Relaxed structures from a DFT study of interstitial Cl at the 90° Shockley partial in Ge (Fd-3m)

They can include metastable forms and reference structures, such as a clean host or a free molecule. Learned potentials proposed many of the starting structures, and made any amorphous part.

The defect in the dipole's cell (ClGe576, net moment 1 μB), relaxed in r2SCAN:
577
Lattice="19.6666 -19.7399 -0.006 21.9507 19.7399 -0.0039 0 0 16.0607" pbc="T T T"
Ge 17.183 -13.559 0.041
Ge 24.105 -13.555 0.037
Ge 19.496 -12.736 0.033
Ge 26.371 -12.686 0.029
Ge 12.454 -10.284 0.033
Ge 19.463 -10.275 -0.007
Ge 14.793 -9.45 -0.003
Ge 10.131 -6.04 0.05
Ge 33.275 -3.133 0.041
Ge 32.076 6.045 0.042
Ge 34.408 6.951 0.043
Ge 27.412 9.463 0.011
Ge 22.743 10.289 -0.001
Ge 29.753 10.292 0.035
Ge 15.849 12.685 0.014
Ge 22.714 12.75 0.033
Ge 18.113 13.562 0.027
Ge 25.024 13.575 0.046
Ge 21.937 -16.852 0.09
Ge 17.284 -16.02 0.079
Ge 7.8 -6.943 0.055
Ge 10.12 -3.517 0.071
Ge 5.28 -2.865 0.108
Ge 36.927 2.874 0.089
Ge 9.035 3.032 0.116
Ge 32.092 3.518 0.058
Ge 4.538 3.733 0.096
Ge 18.021 16.013 0.068
Ge 24.925 16.035 0.084
Ge 20.286 16.866 0.081
Ge 39.642 -0.412 0.152
Ge 2.592 0.428 0.181
Ge 37.288 0.414 0.188
Ge 32.963 -0.739 0.315
Ge 4.944 -0.405 0.257
Ge 9.484 0.654 0.546
Ge 30.579 -0.944 0.855
Ge 11.856 0.669 1.496
Ge 16.437 -0.416 1.773
Ge 18.794 0.414 1.842
Ge 25.778 0.446 1.792
Ge 29.776 -10.221 1.94
Ge 32.092 -7.086 1.933
Ge 25.238 -6.974 1.946
Ge 20.666 -6.162 1.948
Ge 27.542 -6.161 1.924
Ge 20.777 -3.7 1.911
Ge 27.611 -3.712 1.876
Ge 13.727 -3.63 1.901
Ge 29.957 -3.08 1.867
Ge 16.129 -2.865 1.899
Ge 23.114 -2.857 1.904
Ge 23.41 -0.405 1.852
Ge 19.091 2.865 1.9
Ge 26.061 2.894 1.924
Ge 12.302 3.05 1.867
Ge 21.422 3.713 1.917
Ge 14.614 3.754 1.883
Ge 14.676 6.193 1.923
Ge 16.977 6.993 1.947
Ge 10.119 7.104 1.94
Ge 12.432 10.238 1.944
Ge 20.665 -13.557 2.046
Ge 15.993 -12.747 2.044
Ge 22.958 -12.725 2.038
Ge 15.97 -10.273 2.009
Ge 22.922 -10.268 1.996
Ge 18.3 -9.455 1.996
Ge 11.288 -9.422 2.042
Ge 25.214 -9.422 1.984
Ge 18.335 -6.989 1.955
Ge 11.303 -6.912 2.045
Ge 34.377 -6.278 2.03
Ge 13.662 -6.115 1.96
Ge 28.462 3.633 1.954
Ge 28.543 6.124 1.983
Ge 21.538 6.174 1.954
Ge 7.848 6.26 2.049
Ge 30.905 6.92 2.043
Ge 23.867 7.005 1.968
Ge 17.004 9.436 1.982
Ge 30.918 9.431 2.042
Ge 23.906 9.47 2.002
Ge 19.293 10.284 1.995
Ge 26.234 10.292 2.017
Ge 19.259 12.738 2.032
Ge 26.213 12.763 2.049
Ge 21.55 13.573 2.044
Ge 18.482 -16.845 2.092
Ge 20.772 -16.014 2.089
Ge 13.665 -13.589 2.062
Ge 6.589 -6.141 2.067
Ge 34.342 -3.857 2.088
Ge 6.51 -3.666 2.103
Ge 36.55 -2.898 2.083
Ge 8.828 -2.765 2.117
Ge 33.361 2.762 2.106
Ge 5.686 2.899 2.114
Ge 35.685 3.673 2.089
Ge 7.907 3.829 2.111
Ge 21.448 16.029 2.084
Ge 23.737 16.862 2.098
Ge 1.482 -0.414 2.179
Ge 36.19 -0.444 2.213
Ge 40.756 0.432 2.154
Ge 6.051 0.448 2.29
Ge 33.81 0.302 2.364
Cl 30.522 0.712 2.422
Ge 8.429 -0.323 2.482
Ge 12.922 -0.311 3.578
Ge 26.769 -0.414 3.845
Ge 15.318 0.424 3.754
Ge 28.632 -9.431 3.949
Ge 28.636 -7.009 3.937
Ge 30.951 -6.301 3.928
Ge 30.988 -3.89 3.939
Ge 17.281 -3.699 3.912
Ge 24.223 -3.687 3.916
Ge 19.641 -2.875 3.913
Ge 26.549 -2.873 3.903
Ge 12.558 -2.761 3.9
Ge 19.919 -0.42 3.851
Ge 22.27 0.431 3.86
Ge 15.663 2.87 3.882
Ge 22.552 2.886 3.922
Ge 17.981 3.695 3.91
Ge 24.907 3.721 3.937
Ge 11.254 3.934 3.899
Ge 18.089 6.153 3.95
Ge 11.26 6.336 3.935
Ge 13.575 7.035 3.935
Ge 19.497 -12.735 4.047
Ge 26.372 -12.682 4.044
Ge 12.455 -10.278 4.049
Ge 19.463 -10.273 4.008
Ge 26.342 -10.247 3.997
Ge 14.795 -9.447 4.012
Ge 21.775 -9.445 3.998
Ge 14.825 -6.963 3.971
Ge 21.806 -6.985 3.96
Ge 17.178 -6.165 3.958
Ge 24.117 -6.146 3.952
Ge 25.022 6.187 3.973
Ge 20.398 6.997 3.964
Ge 27.374 6.991 3.991
Ge 13.581 9.453 3.952
Ge 20.435 9.456 3.999
Ge 27.41 9.473 4.02
Ge 15.876 10.252 3.996
Ge 22.744 10.289 4.013
Ge 29.753 10.295 4.049
Ge 15.85 12.681 4.042
Ge 22.714 12.75 4.048
Ge 18.113 13.563 4.044
Ge 21.937 -16.852 4.105
Ge 17.288 -16.018 4.091
Ge 17.186 -13.558 4.056
Ge 24.106 -13.553 4.053
Ge 7.8 -6.941 4.069
Ge 10.132 -6.038 4.064
Ge 10.121 -3.516 4.085
Ge 33.224 -3.022 4.099
Ge 5.28 -2.865 4.123
Ge 36.931 2.878 4.1
Ge 9.036 3.031 4.13
Ge 29.541 2.985 4.109
Ge 32.071 3.538 4.11
Ge 4.539 3.733 4.111
Ge 32.074 6.06 4.067
Ge 34.409 6.959 4.063
Ge 25.025 13.575 4.06
Ge 18.023 16.015 4.092
Ge 24.925 16.035 4.099
Ge 20.288 16.865 4.098
Ge 39.647 -0.412 4.161
Ge 2.59 0.427 4.197
Ge 37.298 0.419 4.201
Ge 4.943 -0.405 4.273
Ge 29.008 0.555 4.28
Ge 32.793 -0.636 4.463
Ge 9.485 0.654 4.56
Ge 11.857 0.669 5.51
Ge 30.486 -0.635 5.753
Ge 16.44 -0.415 5.785
Ge 32.091 -7.085 5.945
Ge 27.532 -6.177 5.945
Ge 20.773 -3.701 5.926
Ge 27.595 -3.737 5.925
Ge 13.729 -3.627 5.916
Ge 29.9 -3.007 5.913
Ge 16.131 -2.864 5.913
Ge 23.105 -2.856 5.922
Ge 23.342 -0.398 5.887
Ge 18.798 0.412 5.853
Ge 25.68 0.447 5.875
Ge 19.09 2.863 5.914
Ge 12.302 3.049 5.881
Ge 21.42 3.712 5.933
Ge 14.615 3.753 5.897
Ge 14.677 6.192 5.937
Ge 15.972 -10.27 6.024
Ge 22.918 -10.273 6.011
Ge 29.776 -10.219 5.954
Ge 18.301 -9.453 6.011
Ge 25.209 -9.429 6.001
Ge 18.334 -6.988 5.971
Ge 25.231 -6.984 5.965
Ge 34.368 -6.255 6.041
Ge 20.664 -6.162 5.964
Ge 13.664 -6.112 5.975
Ge 26.03 2.905 5.961
Ge 21.538 6.173 5.968
Ge 28.512 6.238 6.046
Ge 16.978 6.991 5.963
Ge 23.865 7.007 5.985
Ge 10.119 7.106 5.954
Ge 17.005 9.434 5.999
Ge 23.906 9.472 6.017
Ge 12.434 10.24 5.955
Ge 19.293 10.284 6.01
Ge 26.234 10.294 6.034
Ge 19.26 12.739 6.048
Ge 18.48 -16.848 6.106
Ge 20.77 -16.016 6.104
Ge 13.674 -13.583 6.076
Ge 20.663 -13.56 6.061
Ge 15.998 -12.743 6.059
Ge 22.956 -12.729 6.054
Ge 11.291 -9.414 6.06
Ge 11.305 -6.906 6.061
Ge 6.59 -6.14 6.082
Ge 34.324 -3.828 6.103
Ge 6.512 -3.666 6.118
Ge 36.543 -2.892 6.099
Ge 8.829 -2.765 6.132
Ge 33.386 2.782 6.124
Ge 5.687 2.899 6.129
Ge 35.704 3.683 6.101
Ge 7.908 3.829 6.126
Ge 28.387 3.794 6.087
Ge 7.849 6.261 6.063
Ge 30.903 6.94 6.069
Ge 30.921 9.446 6.062
Ge 26.214 12.764 6.063
Ge 21.551 13.574 6.06
Ge 21.45 16.03 6.1
Ge 23.738 16.863 6.113
Ge 1.477 -0.414 6.196
Ge 36.21 -0.437 6.225
Ge 40.747 0.429 6.173
Ge 6.052 0.448 6.305
Ge 33.855 0.347 6.403
Ge 8.43 -0.323 6.496
Ge 12.924 -0.31 7.593
Ge 29.198 0.342 7.695
Ge 26.821 -0.404 7.843
Ge 15.321 0.423 7.768
Ge 30.948 -6.326 7.946
Ge 30.961 -3.928 7.917
Ge 17.278 -3.7 7.928
Ge 24.212 -3.688 7.935
Ge 19.637 -2.876 7.931
Ge 26.524 -2.854 7.918
Ge 12.559 -2.76 7.915
Ge 19.896 -0.42 7.877
Ge 22.234 0.435 7.896
Ge 15.663 2.868 7.897
Ge 22.535 2.889 7.948
Ge 17.981 3.691 7.925
Ge 11.254 3.934 7.914
Ge 11.26 6.336 7.949
Ge 13.576 7.034 7.948
Ge 19.462 -10.275 8.023
Ge 26.339 -10.254 8.012
Ge 14.794 -9.449 8.027
Ge 21.773 -9.446 8.013
Ge 28.628 -9.443 7.965
Ge 14.823 -6.964 7.987
Ge 21.803 -6.987 7.976
Ge 28.633 -7.025 7.953
Ge 17.177 -6.166 7.973
Ge 24.112 -6.146 7.967
Ge 29.615 2.792 7.981
Ge 24.886 3.728 7.969
Ge 18.091 6.148 7.963
Ge 25.013 6.195 7.997
Ge 20.398 6.995 7.979
Ge 27.352 7.042 8.047
Ge 13.582 9.453 7.963
Ge 20.436 9.455 8.013
Ge 15.874 10.258 8.008
Ge 22.745 10.289 8.029
Ge 15.845 12.691 8.049
Ge 21.936 -16.853 8.12
Ge 17.289 -16.021 8.108
Ge 17.186 -13.56 8.071
Ge 24.104 -13.556 8.067
Ge 19.497 -12.736 8.063
Ge 26.37 -12.687 8.059
Ge 12.454 -10.282 8.064
Ge 7.801 -6.935 8.088
Ge 10.133 -6.035 8.081
Ge 10.122 -3.514 8.101
Ge 33.181 -3.012 8.102
Ge 5.283 -2.865 8.138
Ge 36.934 2.874 8.117
Ge 9.036 3.031 8.145
Ge 32.075 3.526 8.096
Ge 4.538 3.731 8.125
Ge 32.072 6.05 8.079
Ge 34.407 6.953 8.075
Ge 27.399 9.508 8.058
Ge 29.752 10.303 8.07
Ge 22.717 12.75 8.062
Ge 18.111 13.565 8.059
Ge 25.027 13.575 8.076
Ge 18.02 16.018 8.104
Ge 24.928 16.035 8.113
Ge 20.287 16.866 8.114
Ge 39.642 -0.412 8.187
Ge 2.591 0.426 8.211
Ge 37.29 0.412 8.229
Ge 4.944 -0.405 8.287
Ge 32.687 -0.623 8.398
Ge 9.486 0.653 8.575
Ge 11.858 0.668 9.525
Ge 30.356 -0.626 9.568
Ge 16.431 -0.416 9.806
Ge 20.768 -3.703 9.944
Ge 27.594 -3.74 9.921
Ge 13.727 -3.629 9.932
Ge 29.903 -3.016 9.889
Ge 16.129 -2.865 9.93
Ge 23.098 -2.857 9.939
Ge 23.353 -0.402 9.893
Ge 18.785 0.413 9.878
Ge 25.696 0.436 9.854
Ge 19.083 2.864 9.935
Ge 12.302 3.049 9.897
Ge 14.615 3.751 9.912
Ge 15.97 -10.274 10.039
Ge 22.917 -10.275 10.026
Ge 29.777 -10.225 9.968
Ge 18.299 -9.456 10.026
Ge 25.207 -9.432 10.014
Ge 32.096 -7.099 9.956
Ge 18.332 -6.991 9.986
Ge 25.228 -6.987 9.977
Ge 20.661 -6.164 9.979
Ge 27.527 -6.179 9.954
Ge 34.365 -6.249 10.049
Ge 13.662 -6.114 9.991
Ge 26.053 2.883 9.957
Ge 21.41 3.715 9.956
Ge 28.455 3.665 9.984
Ge 28.533 6.147 10.019
Ge 14.677 6.189 9.95
Ge 21.533 6.176 9.988
Ge 16.98 6.987 9.974
Ge 23.859 7.011 10.006
Ge 10.119 7.101 9.969
Ge 17.007 9.428 10.005
Ge 23.903 9.476 10.037
Ge 12.436 10.229 9.97
Ge 19.295 10.281 10.023
Ge 18.483 -16.847 10.122
Ge 20.772 -16.016 10.119
Ge 13.669 -13.591 10.089
Ge 20.663 -13.56 10.076
Ge 15.994 -12.747 10.072
Ge 22.955 -12.73 10.069
Ge 11.288 -9.42 10.073
Ge 11.304 -6.91 10.076
Ge 6.589 -6.137 10.1
Ge 34.312 -3.817 10.094
Ge 6.512 -3.664 10.135
Ge 36.535 -2.889 10.109
Ge 8.83 -2.764 10.148
Ge 33.375 2.766 10.123
Ge 5.685 2.898 10.144
Ge 35.695 3.673 10.111
Ge 7.907 3.827 10.141
Ge 7.848 6.258 10.079
Ge 30.9 6.924 10.077
Ge 30.919 9.435 10.076
Ge 26.226 10.311 10.065
Ge 19.263 12.736 10.058
Ge 26.21 12.777 10.088
Ge 21.554 13.572 10.074
Ge 21.454 16.028 10.111
Ge 23.741 16.861 10.127
Ge 1.485 -0.415 10.212
Ge 36.161 -0.438 10.243
Ge 40.76 0.431 10.185
Ge 6.051 0.447 10.321
Ge 33.768 0.308 10.361
Ge 8.43 -0.322 10.512
Ge 12.922 -0.311 11.611
Ge 29.204 0.339 11.556
Ge 26.831 -0.408 11.823
Ge 15.317 0.424 11.789
Ge 30.949 -6.331 11.947
Ge 30.965 -3.931 11.902
Ge 17.277 -3.701 11.945
Ge 24.217 -3.689 11.946
Ge 19.635 -2.876 11.947
Ge 26.533 -2.859 11.919
Ge 12.558 -2.761 11.931
Ge 19.902 -0.421 11.893
Ge 22.245 0.432 11.903
Ge 15.66 2.87 11.916
Ge 17.977 3.694 11.945
Ge 11.253 3.933 11.93
Ge 19.462 -10.275 12.038
Ge 26.339 -10.254 12.025
Ge 14.793 -9.451 12.042
Ge 21.773 -9.447 12.028
Ge 28.629 -9.445 11.978
Ge 14.823 -6.966 12.003
Ge 21.803 -6.987 11.991
Ge 28.633 -7.027 11.96
Ge 17.176 -6.167 11.989
Ge 24.112 -6.147 11.98
Ge 29.629 2.771 11.963
Ge 22.548 2.886 11.956
Ge 24.905 3.719 11.964
Ge 18.087 6.152 11.982
Ge 25.02 6.185 12.005
Ge 11.26 6.334 11.965
Ge 13.577 7.028 11.963
Ge 20.395 6.997 11.998
Ge 27.372 6.99 12.027
Ge 13.584 9.444 11.976
Ge 20.433 9.456 12.031
Ge 15.878 10.245 12.013
Ge 22.742 10.29 12.048
Ge 15.856 12.673 12.041
Ge 21.936 -16.853 12.136
Ge 17.289 -16.019 12.121
Ge 17.185 -13.558 12.085
Ge 24.104 -13.557 12.083
Ge 19.497 -12.736 12.077
Ge 26.37 -12.688 12.075
Ge 12.453 -10.285 12.078
Ge 7.8 -6.941 12.102
Ge 10.132 -6.039 12.096
Ge 10.121 -3.516 12.117
Ge 33.188 -3.031 12.115
Ge 36.935 2.875 12.126
Ge 32.083 3.514 12.101
Ge 4.538 3.731 12.142
Ge 32.073 6.041 12.091
Ge 34.406 6.95 12.088
Ge 27.409 9.472 12.058
Ge 29.752 10.295 12.082
Ge 22.714 12.751 12.08
Ge 18.116 13.561 12.068
Ge 25.023 13.58 12.099
Ge 18.029 16.013 12.104
Ge 24.925 16.038 12.133
Ge 20.292 16.864 12.121
Ge 5.281 -2.864 12.155
Ge 39.646 -0.413 12.189
Ge 2.592 0.427 12.229
Ge 37.298 0.416 12.218
Ge 9.035 3.031 12.161
Ge 4.945 -0.404 12.305
Ge 32.716 -0.643 12.44
Ge 9.484 0.654 12.591
Ge 30.339 -0.663 13.404
Ge 11.855 0.669 13.542
Ge 16.437 -0.416 13.823
Ge 25.717 0.438 13.847
Ge 27.604 -3.743 13.925
Ge 13.727 -3.63 13.948
Ge 29.923 -3.04 13.888
Ge 16.129 -2.865 13.946
Ge 23.103 -2.856 13.949
Ge 23.369 -0.403 13.9
Ge 18.794 0.413 13.895
Ge 19.089 2.864 13.949
Ge 12.3 3.05 13.914
Ge 14.613 3.754 13.931
Ge 22.917 -10.274 14.041
Ge 29.776 -10.224 13.983
Ge 18.3 -9.455 14.041
Ge 25.209 -9.431 14.029
Ge 32.102 -7.106 13.956
Ge 18.333 -6.99 14.002
Ge 25.23 -6.986 13.99
Ge 34.385 -6.292 14.046
Ge 20.663 -6.163 13.994
Ge 27.532 -6.183 13.964
Ge 13.662 -6.115 14.006
Ge 20.771 -3.702 13.958
Ge 26.059 2.884 13.963
Ge 28.463 3.648 13.979
Ge 21.42 3.712 13.966
Ge 28.537 6.133 14.025
Ge 14.675 6.192 13.97
Ge 21.537 6.173 14.001
Ge 16.976 6.993 13.993
Ge 23.866 7.005 14.016
Ge 10.119 7.102 13.985
Ge 17.003 9.436 14.025
Ge 23.905 9.469 14.05
Ge 12.437 10.223 13.981
Ge 19.292 10.284 14.041
Ge 18.477 -16.847 14.138
Ge 20.769 -16.017 14.135
Ge 13.671 -13.588 14.103
Ge 20.662 -13.56 14.092
Ge 15.996 -12.746 14.088
Ge 22.955 -12.73 14.084
Ge 15.97 -10.273 14.054
Ge 11.288 -9.423 14.088
Ge 11.303 -6.912 14.091
Ge 6.589 -6.141 14.114
Ge 34.357 -3.874 14.07
Ge 6.511 -3.666 14.15
Ge 36.557 -2.901 14.112
Ge 33.388 2.771 14.139
Ge 35.705 3.677 14.126
Ge 7.848 6.259 14.094
Ge 30.902 6.919 14.087
Ge 30.919 9.431 14.088
Ge 26.235 10.288 14.069
Ge 19.259 12.738 14.075
Ge 26.214 12.761 14.098
Ge 21.549 13.574 14.09
Ge 21.448 16.03 14.128
Ge 23.736 16.865 14.145
Ge 8.829 -2.766 14.163
Ge 1.477 -0.412 14.227
Ge 36.215 -0.442 14.239
Ge 40.747 0.43 14.2
Ge 5.686 2.899 14.16
Ge 7.907 3.828 14.157
Ge 33.854 0.321 14.337
Ge 6.053 0.448 14.337
Ge 8.431 -0.323 14.528
Ge 29.234 0.35 15.409
Ge 12.921 -0.311 15.625
Ge 26.868 -0.419 15.805
Ge 15.317 0.424 15.802
Ge 31.007 -3.958 15.909
Ge 26.54 -2.862 15.92
Ge 12.557 -2.761 15.946
Ge 19.918 -0.421 15.909
Ge 22.269 0.43 15.918
Ge 15.663 2.869 15.93
Ge 11.253 3.935 15.946
Ge 26.339 -10.252 16.041
Ge 21.774 -9.446 16.044
Ge 28.629 -9.441 15.995
Ge 14.824 -6.965 16.018
Ge 21.806 -6.986 16.005
Ge 28.631 -7.021 15.977
Ge 30.957 -6.356 15.955
Ge 17.177 -6.166 16.004
Ge 24.117 -6.146 15.994
Ge 17.28 -3.7 15.96
Ge 24.219 -3.688 15.957
Ge 19.64 -2.875 15.961
Ge 29.645 2.769 15.973
Ge 22.554 2.885 15.97
Ge 17.98 3.695 15.957
Ge 24.912 3.717 15.975
Ge 18.088 6.153 15.996
Ge 25.023 6.182 16.019
Ge 11.259 6.336 15.981
Ge 13.574 7.036 15.982
Ge 20.397 6.997 16.011
Ge 27.378 6.977 16.039
Ge 13.58 9.455 15.998
Ge 20.434 9.456 16.045
Ge 15.874 10.254 16.037
